Simulation summary

Calculations on a substitutional ruthenium impurity at the indium site (site 1 of 4) in In2AlP2As [P3m1] (1 of 16 replaced) with HISS (remark: doubtful) yield a total spin magnetic moment of the cell of 1 μB and a largest single-site spin moment (m_max) of 0.803 μB. With PBEsol, we obtain for a neutral cadmium vacancy (site 4 of 4) in Cd4Zn4S7Te [Pm] (calculated in a cell of 32 atoms) (remark: doubtful: the moment doesn't fit the electron count, so bands are partly filled on this k-mesh) a total spin magnetic moment of the cell of 1.202 μB and a largest single-site spin moment (m_max) of 0.137 μB. With r2SCAN+rVV10, we obtain for Re substituting for Ti in TiO2-II [Pbcn] (1 in 8) a total spin magnetic moment of the cell of 3 μB and a largest single-site spin moment (m_max) of 1.544 μB. With PBEsol, we obtain for a substitutional dysprosium impurity at the yttrium site in YScO4 [Cm] (1 of 4 replaced) a total spin magnetic moment of the cell of 5 μB and a largest single-site spin moment (m_max) of 4.828 μB.